First-principles data

According to one-shot HSE06 on r2SCAN+rVV10 orbitals and geometries, a freestanding (111)-oriented HfO₂ thin film 2 cation layers thick, cut from the ferroelectric orthorhombic Pca2_1 phase (polar axis c, with 4 H2O taken up on each face per 45 Å² cell) (remark: not checked against measurements; some molecules are loosely bound and turn easily; sensitive to the arrangement of H; the k-mesh can miss a band edge) has an ionisation energy of the positively polarised face of 6.44 eV, an ionization energy of the negative polar surface of 6.83 eV, an electron affinity of the positive polar surface of 0.93 eV, an EA of the negatively polarized surface of 1.31 eV and a calculated bandgap energy (counting any surface states) of 5.51 eV. According to one-shot HSE06 on r2SCAN+rVV10 orbitals and geometries, a slab model of the monoclinic ZrO₂ (1̄01) surface (P21/c, free-standing, 8 cation layers) (bare) (remark: not checked against measurements; the k-mesh can miss a band edge) has an average ionization potential of the two surfaces of 7.47 eV, an EA (average of both surfaces) of 1.92 eV and a calculated bandgap energy (counting any surface states) of 5.55 eV. At the one-shot HSE06 on r2SCAN+rVV10 orbitals and geometries level, a freestanding (011)-oriented Hf₀.₅Zr₀.₅O₂ thin film 8 cation layers thick, cut from the ferroelectric orthorhombic Pca2_1 phase (polar axis c, Hf and Zr in alternate planes, at -3% biaxial strain, with 1 × (OH⁻ added on the positive face and H⁺ added on the negative face) per 35 Å² cell) (remark: not checked against measurements; sensitive to the arrangement of H; the k-mesh can miss a band edge) shows an ionisation energy of the positively polarised face of 7.47 eV, an ionization energy of the negative polar surface of 6.57 eV, an electron affinity of the positive polar surface of 2.31 eV, an EA of the negatively polarized surface of 1.40 eV and a calculated bandgap energy (counting any surface states) of 5.17 eV.